Simulation summary

crystal	symmetry	case	method	electron affinity [eV]
CsPdBr<sub>3</sub>	C2/m	(010)-oriented surface, 5.4 Å film	mBEEF	4.6